DFT results

## ordered Sn0.125Si0.375Ge0.5 in Pmm2, no. 25
DFT-PBEsol results
formation enthalpy: 0.05 eV atom⁻¹

## RuNiAl2 in P4/mmm, no. 123
DFT-r2SCAN results
remark: doubtful: it includes the strain energy of another functional's geometry
formation enthalpy: -0.75 eV atom⁻¹

## InGaNAs in P3m1, no. 156
optB88-vdW results
formation enthalpy: -0.12 eV atom⁻¹

## SnZnO2 in P4mm, no. 99
r²SCAN+D3(BJ) results
formation enthalpy: -1.28 eV atom⁻¹

## Ru3Co6Ag5 in P3m1, no. 156
DFT-PBE results
remark: doubtful: it includes the strain energy of another functional's geometry
formation enthalpy: 0.30 eV atom⁻¹

## ordered Mo0.75W0.25S2 in Imm2, no. 44
DFT-r2SCAN results
remark: doubtful: it includes the strain energy of another functional's geometry
formation enthalpy: -0.95 eV atom⁻¹

## TaGe2 in I4/mmm, no. 139
DFT (LDA) results
remark: doubtful: it includes the strain energy of another functional's geometry
formation enthalpy: -0.26 eV atom⁻¹

## ordered PdGe0.25Si0.75 in Pm, no. 6
DFT-PBE results
formation enthalpy: -0.51 eV atom⁻¹

## AsNbO4 in Cmmm, no. 65
MACE-MPA-0 (machine-learned potential) results
formation enthalpy: -1.96 eV atom⁻¹

## Si2CGe in P-4m2, no. 115
PBEsol+SOC results
remark: doubtful: it includes the strain energy of another functional's geometry
formation enthalpy: 0.28 eV atom⁻¹

## MgFeAs2O7 in C2, no. 5
PBE+U results
formation enthalpy: -2.00 eV atom⁻¹

## HfZrC2 in R-3m
DFT-PBE results
formation enthalpy: -0.97 eV atom⁻¹

## Zn2Ge3Sn3O8 in P4mm, no. 99
rev-vdW-DF2 results
formation enthalpy: -1.25 eV atom⁻¹

## ordered Zr0.5Ti0.5O2 in P-4m2, no. 115
DFT-r2SCAN results
formation enthalpy: -3.41 eV atom⁻¹
expt.: ZrTiO4 (Pbcn): formation enthalpy = -2024.1 kJ/mol (298 K)

## Tb5CoBi3 in P6_3/mcm, no. 193
DFT-PBE results
formation enthalpy: -0.62 eV atom⁻¹

## Ga2Al3NAs4 in I-4m2, no. 119
DFT-PBEsol results
formation enthalpy: -0.40 eV atom⁻¹

## Nb2W2SSe7 in P3m1
rev-vdW-DF2 results
remark: doubtful: it includes the strain energy of another functional's geometry
formation enthalpy: -0.74 eV atom⁻¹

## ZrNbSi2 in Pmmm, no. 47
DFT-PBEsol results
formation enthalpy: -0.50 eV atom⁻¹

## Pt2PdNiSi4 in Pm, no. 6
DFT-PBE results
formation enthalpy: -0.59 eV atom⁻¹

## YSc2In2N5 in Cmmm
r²SCAN+rVV10 results
remark: doubtful: it includes the strain energy of another functional's geometry
formation enthalpy: -1.28 eV atom⁻¹

## Ta3NbSe10 in Pmm2
DFT-r2SCAN results
formation enthalpy: -0.49 eV atom⁻¹

## LiSr2CoN2 in P4_2/mnm, no. 136, ferromagnetic
DFT-PBE results
formation enthalpy: -0.54 eV atom⁻¹

## ordered Mo2Se0.75Te0.25 in P3m1, no. 156
r²SCAN+D3(BJ) results
formation enthalpy: 0.26 eV atom⁻¹

## Cd4SnSe4Te in R3m
DFT (LDA) results
remark: doubtful: it includes the strain energy of another functional's geometry
formation enthalpy: -0.38 eV atom⁻¹

## Ca2TiSiO6 in P4/mmm, no. 123
DFT-PBEsol results
remark: doubtful: it includes the strain energy of another functional's geometry
formation enthalpy: -3.05 eV atom⁻¹

## ordered Sn0.2Si0.8C in R3m, no. 160
DFT-PBEsol results
formation enthalpy: 0.04 eV atom⁻¹

## InGa3AlAs5 in R3m, no. 160
DFT (LDA) results
remark: doubtful: it includes the strain energy of another functional's geometry
formation enthalpy: -0.31 eV atom⁻¹

## LaYNi2Se6 in P4/mmm, no. 123
DFT (LDA) results
remark: doubtful: it includes the strain energy of another functional's geometry
formation enthalpy: -0.84 eV atom⁻¹

## Sn3S4Se2 in P-3m1, no. 164
optB88-vdW results
remark: doubtful: it includes the strain energy of another functional's geometry
formation enthalpy: -0.45 eV atom⁻¹

## monoclinic CaC2-III
PET-MAD-S 1.6 (machine-learned potential) results
formation enthalpy: -0.21 eV atom⁻¹
expt.: CaC2 (C11, I4/mmm): formation enthalpy = -59.8 kJ/mol (298 K)

## RhCo2 in P-6m2, no. 187
DFT-PBE results
formation enthalpy: 0.05 eV atom⁻¹

## Fe3Ni3AlSb in Amm2, no. 38
DFT-PBEsol results
formation enthalpy: -0.15 eV atom⁻¹